Simulation summary

CaSnGeO$_{5}$ (C2/c) was studied in r2SCAN, where its electron band mass equals 0.36 mₑ.